{"formula": "Co4NiVS8", "sg": "R3m", "xc": "PBEsol", "average volume per atom [Å³/atom]": 14.2}